First-principles data

| compound | space group | system | method | remark | result |
|---|---|---|---|---|---|
| CsNaPH | P3m1, #156 | - | HSE03 | - | theoretical max. energy gap near EF 1.712 eV; theoretical HOMO-LUMO gap 1.712 eV |
| Rh4Pt5Zn | P4/mmm | - | MACE-MPA-0 (machine-learned potential) | - | lowest zone-center optical phonon frequency (negative if imaginary) 41.65 1/cm |
| HfZrSe2Te2 | P3m1 | In substituting for Zr (site 1 of 2), 1 in 6 | r2SCAN+D3(BJ)-ATM+SOC | doubtful: it includes the strain energy of another functional's geometry | substitution energy 3.13 eV |
| Hf2Zr5TaON7 | P1 | close pair | PBEsol | doubtful: the reference from which the result counts may be unsound | defect pairing energy (negative when pairing is favourable) 0.260 eV |
| Zr3IrRh2Zn3 intermetallic | P-62m, #189 | (10-10) slab, t_film = 18.8 Å | HSE06 | - | work function φ 3.81 eV |
| RhSbS3 | - | iridium dopant on a rhodium site in a sheet, 1 of 8 replaced | PBEsol | - | CBM depth below vacuum 4.74 eV |
| monoclinic HfO2 | - | (100) slab, t_film = 5.0 Å | mBEEF | - | ionization energy 7.83 eV |
| HfTe | P4/nmm | Mo substituting for Hf, 1 in 16 | OFR2 | doubtful: it includes the strain energy of another functional's geometry | substitution energy 1.89 eV |
| ScZrRuIn | P4mm | Hf substituting for Sc, 1 in 8 | r2SCAN | doubtful | net spin magnetisation per cell 0.127 μ_B; largest single-site spin moment (m_max) 0.015 μ_B |
| potassium mercury chloride K2HgCl4 | C2/m, #12 | (010) slab, t_film = 4.2 Å | HSE06 | - | theoretical band gap Eg 4.82 eV |
| MgV2O4 | I41/amd | Ta substituting for V, 1 in 8 | HSE06 | doubtful: the run may have ended in a false, metastable or unconverged electronic or spin state | density of electronic states g(E) within roughly 0.4 eV on either side of the Fermi level 0.081 states/eV per atom; spin polarisation of the electronic states near the Fermi level 67.76 % |
| HBiSe2O6 | - | neutral Se vacancy (site 1 of 2) in a sheet, 30-atom cell | MS1 | - | theoretical HOMO-LUMO gap 1.921 eV |
| CaRhAl11 intermetallic | P-1, #2 | neutral calcium-on-aluminum antisite defect (next to 10 Al), 26-atom simulation cell | optB88-vdW | - | density of electronic states g(E) within roughly 0.4 eV on either side of the Fermi level 0.391 states/eV per atom |
| AuAg3In intermetallic | R3m, #160 | - | vdW-DF2 | - | theoretical band gap Eg 0.00 eV |
| Nb3WMo2 intermetallic | Cmmm, #65 | - | PBEsol | without LO-TO splitting | maximum zone-center phonon frequency (no LO-TO splitting) 263 1/cm |
| LaNiCuAl2 | P4/nmm | - | r2SCAN | - | density of electronic states g(E) within roughly 0.2 eV on either side of the Fermi level 0.787 states/eV per atom |
| CuAu3Li16 intermetallic | I4/m, #87 | - | MACE-MPA-0 (machine-learned potential) | - | ΔHf -0.24 eV atom⁻¹ |
| barium aluminum sulfide BaAl2S4 | - | (100) surface slab, slab thickness of about 8 Å, indexed in the ordered cell, S atoms nearest the surface replaced with Se | r2SCAN | - | CBM depth below vacuum 2.76 eV |
| ordered Cd0.25Zn0.75Se | Pmm2, #25 | lithium dopant on a zinc site (site 2 of 2), 1 of 12 replaced | PET-OMat-S (machine-learned potential) | - | substitution energy -0.43 eV |
| Hf2Zr3C2N3 | I4/mmm, #139 | (110) slab, t_film = 9.2 Å | PET-OMat-S (machine-learned potential) | - | surface energy σ 1.30 J/m^2 |
| ordered Cd0.6Hg0.4Se0.4Te0.6 | Cm, #8 | zinc dopant on a cadmium site (next to 4 Te), 1 of 9 replaced | LDA | - | theoretical HOMO-LUMO gap 0.000 eV |
| AuAlS2 | C2/c | - | r2SCAN | - | harmonic mean of the directional hole effective masses 0.461 mₑ |
| cesium yttrium manganese bromide CsYMnBr6 | P312, #149 | (11-20) slab, t_film = 3.5 Å | PBEsol | - | CBM depth below vacuum 3.40 eV |
| ordered GaP0.2As0.6Sb0.2 | Imm2, #44 | (010) slab, t_film = 8.1 Å | HSE03 | - | ionization energy 5.00 eV |